DFT results

DFT (r2SCAN) gives the (111) surface of Sm3Si6N11 (P4bm) a surface energy of 1.91 J/m².
DFT (r2SCAN) predicts that the (100) facet of zinc silicate-III (#62) has a surface energy of 0.96 J/m².
DFT (PBEsol) gives the (211) facet of LiNbGa$_{2}$ (#123) a surface energy of 1.68 J/m².
DFT (r2SCAN) predicts that the (10-11) facet of CaSiTeO$_{6}$ (#149) (remark: may be polar) has a surface energy of 1.21 J/m².
r2SCAN+rVV10 predicts that the (011) facet of K$_{2}$SnCl$_{2}$F$_{2}$ (#62) has a surface energy of 0.31 J/m².
DFT (r2SCAN) gives the (70-2) facet of Pt$_{2}$P$_{2}$HS$_{2}$Cl (#7) (remark: may be polar) a surface energy of 0.61 J/m².
DFT (r2SCAN) gives the (11-20) facet of CdAlGe$_{3}$Si$_{3}$AsS (#160) a surface energy of 1.05 J/m².
DFT (r2SCAN) predicts that the (114) facet of V$_{6}$IrSi (#115) has a surface energy of 2.99 J/m².
DFT (r2SCAN) gives the (113) facet of MgCdS$_{2}$ (#115) a surface energy of 0.73 J/m².
DFT (r2SCAN) predicts that the (110) facet of tau-manganese aluminum (#123) has a surface energy of 1.79 J/m².
r2SCAN+rVV10 gives the (11-22) facet of Mo$_{5}$Ru (#164) a surface energy of 3.37 J/m².
DFT (r2SCAN) predicts that the (110) surface of LiInGa2 (P4/mmm) has a surface energy of 0.51 J/m².
r2SCAN+rVV10 gives the (010) facet of Na$_{7}$Ge$_{3}$Se$_{7}$ (#2) a surface energy of 0.40 J/m².
DFT (r2SCAN) gives the (013) facet of Ir$_{4}$Si$_{3}$As (#6) a surface energy of 1.91 J/m².
DFT (r2SCAN) predicts that the (001) facet of SrIr$_{2}$As$_{2}$ (#139) has a surface energy of 0.63 J/m².
r2SCAN+rVV10 predicts that the (111) surface of Sn4SiTe5 (P1) has a surface energy of 0.38 J/m².